r2SCAN run on silver scandium aluminum selenide (AgSc4AlSe8) (space group P-42m, #111) finished: B0 = 23 GPa
revTPSS run on Fe-Al compound Fe7Al (space group Fm-3m, #225), on the lattice of Ni7Al finished: total magnetic moment per atom = 1.89 μ_B/atom
revPBE0 run on barium scandium gold telluride (BaScAuTe3) (space group Cmcm, #63), -0.8% biaxial strain in the (001) plane finished: calculated direct gap Eg,dir = 1.792 eV
r2SCAN run on tetragonal perovskite SrHfO3, +1.5% uniaxial strain along [110], other dimensions held finished: energy difference ΔE with respect to the unstrained lattice = 2.740 meV atom⁻¹, stress along the uniaxial loading direction (positive for tension) = 4.492 GPa
PBEsol run on Ni8Al (space group I4/mmm) finished: volumetric mass density = 8.650 g/cm^3, average nearest-neighbor distance = 2.444 angstrom, lattice parameter a = 7.388 angstrom, cell parameter along the c axis = 3.493 angstrom, mean bond length between the Ni site and its 14 nearest neighbours = 2.607 angstrom
SCAN run on Ta-Cu compound TaCu (space group Pm-3m, #221) finished: volume per atom = 14.5 Å³ per atom
PBEsol+DMFT run on WV2S2Se4 (space group P3m1, #156), +1.5% shear strain between [11-20] and [1-100] finished: largest lasting magnetic moment of any d shell in the paramagnetic regime = 0.558 μB, largest instantaneous d-shell magnetic moment = 1.865 μB, mass enhancement factor = 1.569
rVV10 run on VPtSSe3 (space group P3m1, #156) (remark: doubtful: the cell is unstable against strain in DFT) finished: G_Hill = 19.06 GPa, Young's modulus (Voigt–Reuss–Hill average) = 50.78 GPa, C11 = 104.8 GPa, C12 = 59.53 GPa, C13 = 30.91 GPa, C33 = 50.14 GPa
PET-OMat-S (machine-learned potential) run on VCo2Ga (space group Pm-3m) finished: G_Hill = 89.07 GPa, Young's modulus (Voigt–Reuss–Hill average) = 228.1 GPa, highest Γ-point phonon frequency of the simulation cell = 322.3 cm⁻¹, total-energy difference E − E(ordered Fm-3m) = 54.89 meV atom⁻¹, Poisson's ratio (Voigt–Reuss–Hill average) = 0.281, polycrystalline longitudinal sound velocity = 5.979 km/s
r2SCAN run on Hf3ZrSb2As2 (space group P3m1, #156) finished: lattice parameter a = 3.907 angstrom, cell parameter along the c axis = 13.19 angstrom, volumetric mass density = 9.715 g/cm^3, average nearest-neighbor distance = 2.727 angstrom
BEEF-vdW run on PdNb2S6 (space group C2/m), +1.2% biaxial strain in the (010) plane finished: near-Fermi-level density of states (DOS, window half-width ≈ 0.2 eV) = 0.168 states/eV per atom
PBEsol run on Ga2In2B2AsSb5 (space group Pmm2, #25), at 1.5 GPa finished: near-Fermi-level density of states (DOS, window half-width ≈ 0.4 eV) = 0.072 states/eV per atom